NiCu4 (space group #87) (cell parameters taken from PdCu4) was studied in DFT (LDA), where its DOS within ~0.2 eV of E_F equals 0.434 states/eV per atom.
Hf2Mo (space group #12) was studied in vdW-DF-cx, where its atomic volume equals 19.2 Å³ per atom.
Within DFT (LDA), MnNiTe4 (space group #10) is found to have a DOS within ~0.4 eV of E_F of 0.698 states/eV per atom, a near-E_F spin polarization of -17.25 % and a largest atomic spin magnetic moment of 2.799 Bohr magnetons.
Within r2SCAN+D3(BJ), WTi3SSe7 (space group P3m1) (on the lattice of WMo3SSe7) is found to have a DOS within ~0.4 eV of E_F of 0.273 states/eV per atom.
Mo3Ag2Cu3 (space group #38) was studied in DFT-PBEsol, where its bulk modulus B equals 163 GPa.
NbCo2Ni (space group #123) was studied in MACE-MPA-0 (machine-learned potential) (remark: without LO-TO splitting), where its highest phonon wavenumber at q = 0 (without LO–TO splitting) equals 257 cm-1.
W5Ag (space group #65) was studied in EAM (force field), where its Hill shear modulus equals 124.2 GPa, its VRH-averaged elastic modulus E equals 320.6 GPa, its ν_VRH equals 0.290, its v_L (polycrystal) equals 4.931 km s⁻¹, its S-wave velocity of the polycrystalline material equals 2.681 km s⁻¹ and its Debye temperature from elastic constants equals 350.1 K.
RuHCl6 (space group #12) (at 2 gigapascals) was studied in SCAN, where its magnetization M equals 0.00 μ_B/atom.